Computed values

compound	space group	case	theory	remark	result
Mo2TiTe6	C2/m	-	r²SCAN+rVV10	doubtful	density of states within about 0.2 eV of the Fermi energy 0.352 states/eV per atom
Ba2IrO4	I4/mmm	-	PBEsol	-	density of states within about 0.2 eV of the Fermi energy 0.512 states/eV per atom
NbMo$_{5}$	P4/mmm	-	WC	-	density of states within about 0.2 eV of the Fermi energy 0.572 states/eV per atom
W$_{5}$Ru$_{3}$	P4/mmm	-	r²SCAN+SOC	-	density of states within about 0.2 eV of the Fermi energy 1.232 states/eV per atom
La$_{2}$NiP$_{2}$	I4/mmm	+3% (100) biaxial strain, out-of-plane dimension fixed	MS2	-	density of states within about 0.2 eV of the Fermi energy 0.267 states/eV per atom
Rh$_{5}$Cu	P4/mmm	-	HSE06	-	density of states within about 0.2 eV of the Fermi energy 0.879 states/eV per atom
Ti2PdAu	Fm-3m	on the lattice of Sc2PdAu	PBEsol+SOC	-	density of states within about 0.2 eV of the Fermi energy 1.680 states/eV per atom; maximum atom-resolved spin moment 0.641 μ_B; largest orbital moment magnitude on any atom 0.012 μ_B
La$_{3}$As$_{2}$Bi	P-3m1	-	optB88-vdW	-	density of states within about 0.2 eV of the Fermi energy 0.203 states/eV per atom
TiNbVW	F-43m	P = 4.5 GPa	r²SCAN+D3(BJ)	-	density of states within about 0.2 eV of the Fermi energy 1.536 states/eV per atom; average band velocity magnitude at E$_{F}$ 4.037 10⁵ m/s
TaAu	P4/nmm	-	AM05	doubtful	density of states within about 0.2 eV of the Fermi energy 0.779 states/eV per atom
Sc$_{2}$CdSi$_{2}$	P4/mbm	-	MS0	-	density of states within about 0.2 eV of the Fermi energy 0.304 states/eV per atom
L10 NbIr	-	-1.6% biaxial strain parallel to (110)	r²SCAN+SOC	-	density of states within about 0.2 eV of the Fermi energy 0.762 states/eV per atom; average band velocity magnitude at E$_{F}$ 6.213 10⁵ m/s
ZrRu$_{2}$Zn	P4/mmm	-	HSE12s	-	density of states within about 0.2 eV of the Fermi energy 0.544 states/eV per atom; average band velocity magnitude at E$_{F}$ 5.369 10⁵ m/s; isotropic shear modulus μ (Hill approximation) 88.25 GPa; E$_{VRH}$ 230.5 GPa; elastic constant C$_{11}$ 296.6 GPa; elastic constant C$_{12}$ 151.9 GPa
W3IrPt2	P4/mmm	-	HSE06	doubtful: the average over energy may be far from the value at the Fermi level itself, and can even change the other way	density of states within about 0.2 eV of the Fermi energy 0.485 states/eV per atom
NbTiSiGe3	C2	-	LDA	-	density of states within about 0.2 eV of the Fermi energy 0.338 states/eV per atom
BaZnGe	P6$_{3}$/mmc	-	HSE06	-	density of states within about 0.2 eV of the Fermi energy 0.114 states/eV per atom